Computed values

At the r2SCAN meta-GGA level, the Si-O pair (Si on Cu's site and interstitial O) in CuAl2 [I4/mcm] (θ-phase supercell with 96 lattice sites) shows a pair separation r(Si–O) for the most stable structure identified of 3.09 Å. According to B3LYP-D4/C-PCM, the fifth transition state in the aqueous cleavage of the Si-O bond of SiF3-OAl(OH)2(H2O) (a cluster model of a silicate of Al) by F⁻ (3 further explicit waters, etchant at 1 mol/L, associative path; at this point: Si-O breaks) has a Si-O bond distance (bond to the leaving group) of 2.937 Å and an imaginary-mode frequency νi (magnitude) of 73 1/cm. According to ωB97X-D3(BJ), the post-reaction adduct of Cu(acetylacetonate)2 + SiH2I2 → Cu(acetylacetonate)I + SiH2IOC(CH3)(CHC(CH3)(O)) in the gas phase (doublet; acac: acetylacetonate) has a Si-O internuclear distance for the bond formed in going from reactants to products of 1.72 Å and a MBO(Si–O) for the bond formed during the reaction of 1.60. According to B3LYP-D4/C-PCM, the third transition state for neutral hydrolysis of the Si-O bond of SiF3-OSiH3, a cluster model of SiO2, in pure water (1 further explicit water, in pure water, associative path; at this point: Si-O breaks) has a Si-O bond distance (bond to the leaving group) of 2.459 Å and an imaginary-mode frequency νi (magnitude) of 59 1/cm. At the B3LYP-D4/C-PCM level, the third transition state in the aqueous cleavage of the Si-O bond of SiF3-OSn(OH)3 (a cluster model of a silicate of Sn) by OH⁻ (3 further explicit waters, etchant at 1 mol/L, associative path; at this point: Si-O forms) shows a Si-O bond distance (bond to the leaving group) of 1.762 Å, an imaginary-mode frequency νi (magnitude) of 64 1/cm, a silicon–oxygen separation along the forming bond of 3.101 Å and an entering group–reaction centre–leaving group angle of 79 deg. At the ωB97X-D3(BJ) level, the transition state of the gas-phase reaction Si(OCH3)3(CH2CH2CH3) + Si(OH)(OSiH3)3 → Si(OH)(OCH3)2(CH2CH2CH3) + Si(OCH3)(OSiH3)3 (singlet path, step 1 of 2; second reactant: a molecular model of a lone silanol; surface modeled: silica) shows a Si-O distance (shorter bond that the reaction breaks) of 1.78 Å, a Si-O Mayer bond order (shorter bond that the reaction breaks) of 0.72, a Si-O distance (longer bond that the reaction breaks) of 1.79 Å, a Si-O Mayer bond order (longer bond that the reaction breaks) of 0.86, a Si–O bond length (shorter bond formed by the reaction) of 1.86 Å and a MBO of the shorter Si–O bond formed by the reaction of 0.64. At the ωB97X-D3(BJ) level, the pre-reactive complex in the gas-phase reaction of Si(CH3)3(OCH3) with SiCl(OSiH3)3 to give SiCl(CH3)3 and Si(OCH3)(OSiH3)3 (singlet; second reactant: a molecular model of a chloride; surface modeled: silica) shows a Si–O distance (bond broken in the reaction) of 1.67 Å, a Mayer bond order for the silicon–oxygen bond that undergoes cleavage in the reaction of 1.00, a Si–Cl distance (bond broken in the reaction) of 2.05 Å, a Mayer bond order for the silicon–chlorine bond that undergoes cleavage in the reaction of 1.11, a Si-Cl internuclear distance for the bond formed in going from reactants to products of 4.57 Å and a MBO(Si–Cl) for the bond formed during the reaction of 0.00. According to B3LYP-D4/C-PCM, the second activated complex formed as water breaks the Si–O bond of SiH2(GeH3)-OH (a cluster mimicking SiGe) in an aqueous medium (3 further explicit waters, in pure water, associative path; at this point: Si-O breaks and 2 H transfers) has a Si-O bond distance (bond to the leaving group) of 1.861 Å and an imaginary-mode frequency νi (magnitude) of 313 1/cm. At the B3LYP-D4/C-PCM level, the fourth transition state in the aqueous cleavage of the Si-O bond of SiF3-OSi(OH)3 (a cluster model of SiO2) by acid hydrolysis with H3O⁺ (4 further explicit waters, etchant at 1 mol/L, associative path; at this point: Si-O breaks) shows a Si-O bond distance (bond to the leaving group) of 2.196 Å and an imaginary-mode frequency νi (magnitude) of 124 1/cm. According to B3LYP-D4/C-PCM, the TS2 structure for aqueous-phase Si–O scission of SiH(GeH3)2-OH (a molecular model of SiGe) by the HF2⁻ anion (3 further explicit waters, etchant at 1 mol/L, associative path; at this point: Si-O breaks and 2 H transfers) has a Si-O bond distance (bond to the leaving group) of 1.967 Å and an imaginary-mode frequency νi (magnitude) of 602 1/cm. According to B3LYP-D4/C-PCM, the fifth transition state in the aqueous cleavage of the Si-O bond of SiF3-OAl(OH)2(H2O) (a cluster model of a silicate of Al) by HF (3 further explicit waters, etchant at 1 mol/L, associative path; at this point: Si-O breaks) has a Si-O bond distance (bond to the leaving group) of 2.880 Å and an imaginary-mode frequency νi (magnitude) of 87 1/cm. At the B3LYP-D4/C-PCM level, the first transition state in the aqueous cleavage of the Si-O bond of Si(OH)-O at a corner of the cube Si8O12, whose other corners bear H (a cluster model of SiO2) by acid hydrolysis with H3O⁺ (3 further explicit waters, etchant at 1 mol/L, associative path; at this point: Si-O forms and H transfer) shows a Si-O bond distance (bond to the leaving group) of 1.631 Å, an imaginary-mode frequency νi (magnitude) of 136 1/cm, a silicon–oxygen separation along the forming bond of 2.124 Å and an entering group–reaction centre–leaving group angle of 82 deg.